First-principles data

Crystal	System	Theory	Remark	Result
vapor-phase conversion of SiH(CH₃)₃ and NH₂ into Si(CH₃)₃ and NH₃ by an abstraction mechanism	-	ωB97X-D3(BJ)	-	S(TS) − S(separated reactants) at 298 K and 1 bar on the doublet spin surface -108.3 J/(mol K); ΔZPE‡ (doublet, relative to separated reactants) 1.0 kJ mol⁻¹
gas-phase ligand-exchange reaction SiF₄ + AlI₃ → SiF₃I + AlFI₂	-	ωB97X-D3(BJ)	-	entropy of activation at 298 K with respect to the free reactants (singlet channel, 1 bar standard state) -162.3 J/(mol K); ΔZPE‡ (singlet, relative to separated reactants) 1.3 kJ mol⁻¹
gas-phase ligand-exchange reaction SnH(CH₃)₃ + SiH₄ → SnH₂(CH₃)₂ + SiH₃CH₃	-	ωB97X-D3(BJ)	-	entropy of activation at 298 K with respect to the free reactants (singlet channel, 1 bar standard state) -144.8 J/(mol K); ΔZPE‡ (singlet, relative to separated reactants) 5.9 kJ mol⁻¹
gas-phase ligand exchange SiBr4 + Al(N(CH3)2)3 → SiBr3N(CH3)2 + Al(N(CH3)2)2Br	-	ωB97X-D3(BJ)	-	entropy of activation at 298 K with respect to the free reactants (singlet channel, 1 bar standard state) -187.4 J/(mol K); ΔZPE‡ (singlet, relative to separated reactants) 3.5 kJ mol⁻¹
the gas-phase oxidative addition Pt(CH3)2(cod) + N2H4 → Pt(CH3)2(NH2)2(cod)	cod: 1,5-cyclooctadiene	ωB97X-D3(BJ)	spin-contaminated	entropy of activation at 298 K with respect to the free reactants (singlet channel, 1 bar standard state) -159.0 J/(mol K); ΔZPE‡ (singlet, relative to separated reactants) -5.7 kJ mol⁻¹
oxidative addition reaction RhCl₃ + H₂O → RhH(OH)Cl₃ in the gas phase	-	ωB97X-D3(BJ)	a ground state's spin is unsure	entropy change from separated reactants to the triplet-path TS at 298 K and 1 bar -137.1 J/(mol K); zero-point energy contribution to the activation enthalpy relative to the separated reactants on the triplet pathway -2.6 kJ mol⁻¹
gas-phase abstraction by CH₃ from Ru(cymene)(chd), giving Ru(cyclo[C(C(CH₃)₂)CHCHC(CH₃)CHCH])(chd) and CH₄	chd: 1,3-cyclohexadiene, cymene: p-cymene	ωB97X-D3(BJ)	-	S(TS) − S(separated reactants) at 298 K and 1 bar on the doublet spin surface -140.5 J/(mol K); ΔZPE‡ (doublet, relative to separated reactants) -3.4 kJ mol⁻¹
gas-phase reaction Ru(cyclo[CHCHCHCHN])(EtCp) + Si(NH2)4 → Ru(cyclo[CHCHCHCHN])(NHSi(NH2)3) + EtCpH	second reactant: a molecular model of an amino group; surface modeled: silicon nitride; EtCpH: 1-ethylcyclopentadiene	ωB97X-D3(BJ)	another of the model's groups binds in the highest saddle, which may lie too low	entropy of activation at 298 K with respect to the free reactants (singlet channel, 1 bar standard state) -188.9 J/(mol K); ΔZPE‡ (singlet, relative to separated reactants) -8.8 kJ mol⁻¹
gas-phase ligand-exchange reaction WBr₅ + SiH₂I₂ → WBr₄I + SiH₂BrI	-	ωB97X-D3(BJ)	-	S(TS) − S(separated reactants) at 298 K and 1 bar on the doublet spin surface -197.3 J/(mol K); ΔZPE‡ (doublet, relative to separated reactants) 2.6 kJ mol⁻¹
the gas-phase reaction Mo(N(CH3)2)4 + cyclo[NHSiH2NHSiH2] → Mo(cyclo[NSiH2NHSiH2])(N(CH3)2)3 + HN(CH3)2	second reactant: a molecular model of a silazane ring of two Si; surface modeled: silicon nitride	ωB97X-D3(BJ)	a structure keeps a stray imaginary mode	entropy of activation at 298 K with respect to the free reactants (singlet channel, 1 bar standard state) -194.7 J/(mol K); ΔZPE‡ (singlet, relative to separated reactants) 1.0 kJ mol⁻¹
gas-phase protolysis Pt(CH3)2(NH2)Cp + NH3 → Pt(CH3)(NH2)2Cp + CH4	-	ωB97X-D3(BJ)	-	entropy of activation at 298 K with respect to the free reactants (singlet channel, 1 bar standard state) -155.2 J/(mol K); ΔZPE‡ (singlet, relative to separated reactants) -6.5 kJ mol⁻¹
reaction of RuF₅ with HCOOH to form Ru(HCOO)F₄ and HF in the gas phase	-	ωB97X-D3(BJ)	-	activation entropy at 298 K and 1 bar from separated reactants, quartet path -173.5 J/(mol K); ΔZPE‡, quartet, vs. separated reactants 1.5 kJ mol⁻¹
gas-phase protolysis Ru(acac)3 + HCl → Ru(acac)2Cl + Hacac	Hacac: acetylacetone (enol), acac: acetylacetonate	ωB97X-D3(BJ)	-	S(TS) − S(separated reactants) at 298 K and 1 bar on the doublet spin surface -153.5 J/(mol K); ΔZPE‡ (doublet, relative to separated reactants) 11.5 kJ mol⁻¹
reaction of Al(CH₃O)(CH₃)Cl with CH₃OH to form Al(CH₃O)₂Cl and CH₄ in the gas phase	-	ωB97X-D3(BJ)	-	entropy of activation at 298 K with respect to the free reactants (singlet channel, 1 bar standard state) -164.9 J/(mol K); ΔZPE‡ (singlet, relative to separated reactants) -4.6 kJ mol⁻¹
reaction of WF₆ with HBr to form WBrF₅ and HF in the gas phase	-	ωB97X-D3(BJ)	-	entropy of activation at 298 K with respect to the free reactants (singlet channel, 1 bar standard state) -129.7 J/(mol K); ΔZPE‡ (singlet, relative to separated reactants) 1.6 kJ mol⁻¹